Simulation summary

LaPtZnGa2 in Imm2 by r2SCAN meta-GGA -> unscreened free-electron (Drude) plasma energy 5.07 eV, lowest unscreened intraband plasma energy over electric-field directions 4.59 eV, energy of the lowest-lying plasmon 13.59 eV, negative of the ratio of the real to the imaginary part of the permittivity at 633 nm 0.59, solar absorptance α$_s$ (opaque) 37 %, luminous transmittance T$_{lum}$ for a 10 nm thin film 30 %
Ta$_4$Rh$_3$ in P6/mmm by r2SCAN meta-GGA -> unscreened free-electron (Drude) plasma energy 4.30 eV, lowest unscreened intraband plasma energy over electric-field directions 3.94 eV, energy of the lowest-lying plasmon 18.42 eV, negative of the ratio of the real to the imaginary part of the permittivity at 633 nm 0.02, solar absorptance α$_s$ (opaque) 36 %, luminous transmittance T$_{lum}$ for a 10 nm thin film 13 %
NbNiRu in Amm2 by r2SCAN meta-GGA -> unscreened free-electron (Drude) plasma energy 3.55 eV, lowest unscreened intraband plasma energy over electric-field directions 2.90 eV, energy of the lowest-lying plasmon 22.74 eV, solar absorptance α$_s$ (opaque) 35 %, luminous transmittance T$_{lum}$ for a 10 nm thin film 10 %, energy width ΔE of the hyperbolic window 0.00 eV
Ba$_3$CaPd in Pm$\bar{3}$m by r2SCAN meta-GGA -> unscreened free-electron (Drude) plasma energy 2.54 eV, energy of the lowest-lying plasmon 6.98 eV, negative of the ratio of the real to the imaginary part of the permittivity at 633 nm 0.97, solar absorptance α$_s$ (opaque) 44 %, luminous transmittance T$_{lum}$ for a 10 nm thin film 60 %, mean imaginary part of the interband dielectric function from 800 to 2500 nm 26
NiAlAs in F$\bar{4}$3m by r2SCAN meta-GGA -> unscreened free-electron (Drude) plasma energy 3.66 eV, energy of the lowest-lying plasmon 18.99 eV, solar absorptance α$_s$ (opaque) 54 %, luminous transmittance T$_{lum}$ for a 10 nm thin film 25 %, mean imaginary part of the interband dielectric function from 800 to 2500 nm 9.6
CaCuGa$_4$ in Cmcm by r2SCAN meta-GGA -> unscreened free-electron (Drude) plasma energy 5.53 eV, lowest unscreened intraband plasma energy over electric-field directions 5.17 eV, energy of the lowest-lying plasmon 13.62 eV, negative of the ratio of the real to the imaginary part of the permittivity at 633 nm 0.67, solar absorptance α$_s$ (opaque) 27 %, luminous transmittance T$_{lum}$ for a 10 nm thin film 15 %
La$_3$MgNi$_8$ in R3m by r2SCAN meta-GGA -> unscreened free-electron (Drude) plasma energy 2.06 eV, lowest unscreened intraband plasma energy over electric-field directions 1.56 eV, energy of the lowest-lying plasmon 12.72 eV, solar absorptance α$_s$ (opaque) 41 %, luminous transmittance T$_{lum}$ for a 10 nm thin film 21 %, energy width ΔE of the hyperbolic window 0.00 eV
CaLaIr$_4$Ga$_4$ in P4/mmm by r2SCAN meta-GGA -> unscreened free-electron (Drude) plasma energy 3.61 eV, lowest unscreened intraband plasma energy over electric-field directions 3.05 eV, energy of the lowest-lying plasmon 14.05 eV, solar absorptance α$_s$ (opaque) 46 %, luminous transmittance T$_{lum}$ for a 10 nm thin film 26 %, energy width ΔE of the hyperbolic window 0.00 eV
Ti4Mo3Ga in Pmmm by r2SCAN meta-GGA -> unscreened free-electron (Drude) plasma energy 4.69 eV, lowest unscreened intraband plasma energy over electric-field directions 3.04 eV, energy of the lowest-lying plasmon 14.95 eV, negative of the ratio of the real to the imaginary part of the permittivity at 633 nm 0.04, solar absorptance α$_s$ (opaque) 37 %, luminous transmittance T$_{lum}$ for a 10 nm thin film 17 %
AgNiS$_4$ in P2/c by r2SCAN meta-GGA -> unscreened free-electron (Drude) plasma energy 2.32 eV, lowest unscreened intraband plasma energy over electric-field directions 1.67 eV, energy of the lowest-lying plasmon 18.91 eV, solar absorptance α$_s$ (opaque) 66 %, luminous transmittance T$_{lum}$ for a 10 nm thin film 48 %, energy width ΔE of the hyperbolic window 0.00 eV
Y$_4$BiTeSe$_2$ in P2/m by r2SCAN+rVV10 -> unscreened free-electron (Drude) plasma energy 3.48 eV, lowest unscreened intraband plasma energy over electric-field directions 2.83 eV, energy of the lowest-lying plasmon 15.73 eV, solar absorptance α$_s$ (opaque) 54 %, luminous transmittance T$_{lum}$ for a 10 nm thin film 54 %, energy width ΔE of the hyperbolic window 0.44 eV
ScRh$_4$CuGa$_2$ in P4/mmm by r2SCAN meta-GGA -> unscreened free-electron (Drude) plasma energy 3.90 eV, lowest unscreened intraband plasma energy over electric-field directions 3.55 eV, energy of the lowest-lying plasmon 13.89 eV, solar absorptance α$_s$ (opaque) 46 %, luminous transmittance T$_{lum}$ for a 10 nm thin film 20 %, energy width ΔE of the hyperbolic window 0.00 eV
Sc8P3Te3S in R-3m by r2SCAN meta-GGA -> unscreened free-electron (Drude) plasma energy 2.35 eV, lowest unscreened intraband plasma energy over electric-field directions 1.38 eV, energy of the lowest-lying plasmon 17.11 eV, solar absorptance α$_s$ (opaque) 58 %, luminous transmittance T$_{lum}$ for a 10 nm thin film 45 %, energy width ΔE of the hyperbolic window 0.00 eV
Ca$_2$Ni$_2$Zn in C2/c by r2SCAN meta-GGA -> unscreened free-electron (Drude) plasma energy 3.20 eV, lowest unscreened intraband plasma energy over electric-field directions 2.80 eV, energy of the lowest-lying plasmon 6.06 eV, negative of the ratio of the real to the imaginary part of the permittivity at 633 nm 0.35, solar absorptance α$_s$ (opaque) 40 %, luminous transmittance T$_{lum}$ for a 10 nm thin film 29 %
Ti$_2$NbRh in P4/mmm by r2SCAN meta-GGA -> unscreened free-electron (Drude) plasma energy 4.92 eV, lowest unscreened intraband plasma energy over electric-field directions 3.43 eV, energy of the lowest-lying plasmon 10.76 eV, negative of the ratio of the real to the imaginary part of the permittivity at 633 nm 0.21, solar absorptance α$_s$ (opaque) 36 %, luminous transmittance T$_{lum}$ for a 10 nm thin film 22 %
SrPt$_2$Sb$_2$ in P4/nmm by r2SCAN meta-GGA -> unscreened free-electron (Drude) plasma energy 4.22 eV, lowest unscreened intraband plasma energy over electric-field directions 2.83 eV, negative of the ratio of the real to the imaginary part of the permittivity at 633 nm 0.25, solar absorptance α$_s$ (opaque) 42 %, luminous transmittance T$_{lum}$ for a 10 nm thin film 38 %, mean imaginary part of the interband dielectric function from 800 to 2500 nm 29
Zn$_4$Ga$_7$Al in P$\bar{3}$m1 by r2SCAN meta-GGA -> unscreened free-electron (Drude) plasma energy 9.30 eV, lowest unscreened intraband plasma energy over electric-field directions 6.54 eV, energy of the lowest-lying plasmon 13.57 eV, negative of the ratio of the real to the imaginary part of the permittivity at 633 nm 0.88, solar absorptance α$_s$ (opaque) 15 %, luminous transmittance T$_{lum}$ for a 10 nm thin film 8 %
Sr$_3$Mg$_6$In$_5$ in Immm by r2SCAN meta-GGA -> unscreened free-electron (Drude) plasma energy 3.42 eV, lowest unscreened intraband plasma energy over electric-field directions 2.40 eV, energy of the lowest-lying plasmon 10.83 eV, negative of the ratio of the real to the imaginary part of the permittivity at 633 nm 0.38, solar absorptance α$_s$ (opaque) 36 %, luminous transmittance T$_{lum}$ for a 10 nm thin film 19 %
TlFeOsO$_6$ in P312 by r2SCAN+U -> unscreened free-electron (Drude) plasma energy 1.65 eV, lowest unscreened intraband plasma energy over electric-field directions 1.53 eV, energy of the lowest-lying plasmon 10.40 eV, solar absorptance α$_s$ (opaque) 70 %, luminous transmittance T$_{lum}$ for a 10 nm thin film 52 %, energy width ΔE of the hyperbolic window 0.00 eV
CaNiCu2Ga4 in R-3m by r2SCAN meta-GGA -> unscreened free-electron (Drude) plasma energy 5.73 eV, lowest unscreened intraband plasma energy over electric-field directions 1.53 eV, energy of the lowest-lying plasmon 13.73 eV, negative of the ratio of the real to the imaginary part of the permittivity at 633 nm 0.35, solar absorptance α$_s$ (opaque) 37 %, luminous transmittance T$_{lum}$ for a 10 nm thin film 35 %
Zr$_3$Pd$_4$P$_3$ in Pnma by r2SCAN meta-GGA -> unscreened free-electron (Drude) plasma energy 1.74 eV, lowest unscreened intraband plasma energy over electric-field directions 1.54 eV, energy of the lowest-lying plasmon 18.99 eV, solar absorptance α$_s$ (opaque) 48 %, luminous transmittance T$_{lum}$ for a 10 nm thin film 20 %, energy width ΔE of the hyperbolic window 0.00 eV
TaNi$_4$Pd in F$\bar{4}$3m by r2SCAN meta-GGA -> unscreened free-electron (Drude) plasma energy 3.33 eV, energy of the lowest-lying plasmon 9.47 eV, negative of the ratio of the real to the imaginary part of the permittivity at 633 nm 0.30, solar absorptance α$_s$ (opaque) 35 %, luminous transmittance T$_{lum}$ for a 10 nm thin film 20 %, mean imaginary part of the interband dielectric function from 800 to 2500 nm 67
Hf$_3$Rh$_4$Ge$_2$Si$_2$ in Immm by r2SCAN meta-GGA -> unscreened free-electron (Drude) plasma energy 3.22 eV, lowest unscreened intraband plasma energy over electric-field directions 2.39 eV, energy of the lowest-lying plasmon 19.62 eV, solar absorptance α$_s$ (opaque) 48 %, luminous transmittance T$_{lum}$ for a 10 nm thin film 21 %, energy width ΔE of the hyperbolic window 0.00 eV
SrAu$_2$InAl in I$\bar{4}$m2 by r2SCAN meta-GGA -> unscreened free-electron (Drude) plasma energy 5.97 eV, lowest unscreened intraband plasma energy over electric-field directions 5.06 eV, energy of the lowest-lying plasmon 10.73 eV, negative of the ratio of the real to the imaginary part of the permittivity at 633 nm 0.54, solar absorptance α$_s$ (opaque) 32 %, luminous transmittance T$_{lum}$ for a 10 nm thin film 28 %